DFT-HSE06 gives the (Si_Zn + Cu_Zn) complex in B4 ZnO (charge +2, spin 1/2, about C1 symmetry, nucleus: Cu with 3 O at 1.88 to 1.89 Å, part of the defect and with the most spin) (remark: transition-metal guests' couplings missed their lab check; much of the isotropic part may be the PAW potential's error; the orbital term is left out, and may be large) an isotropic ⁶³Cu HFCC of -261 MHz.
DFT-HSE06 predicts that the (Cu_i + C_O) complex in α-Al2O3 (R-3c) (charge +1, spin 1, about C1 symmetry, nucleus: Cu with 1 C at 1.89 Å, 5 O at 1.98 to 2.11 Å and 2 Al at 2.21 to 2.27 Å, part of the defect, 1.89 Å from the atom with the most spin) (remark: transition-metal guests' couplings missed their lab check; much of the isotropic part may be the PAW potential's error; the orbital term is left out, and may be large) has an isotropic ⁶³Cu HFCC of 116 MHz.
r2SCAN on HSE06 geometries gives Al on Hf's site next to interstitial Cu in monoclinic HfO2 (P21/c) (charge +3, spin 1/2, about C1 symmetry, nucleus: Cu with 5 O at 1.80 to 2.36 Å, 1 Al at 2.53 Å and 1 Hf at 2.68 Å, part of the defect, 3.24 Å from the atom with the most spin) (remark: transition-metal guests' couplings missed their lab check) an isotropic ⁶³Cu HFCC of -2.06 MHz and a dipolar ⁶³Cu hyperfine coupling A_dip (A∥ = A_iso + 2A_dip) of -2.29 MHz.
PBEsol on HSE06 geometries predicts that the Cu_La defect in hexagonal La2O3 (charge -1, spin 1/2, about Cs symmetry, nucleus: Cu with 4 O at 1.93 to 2.12 Å and 2 La at 3.20 Å, part of the defect and with the most spin) (remark: transition-metal guests' couplings missed their lab check; much of the isotropic part may be the PAW potential's error; the orbital term is left out, and may be large) has an isotropic ⁶³Cu HFCC of -176 MHz.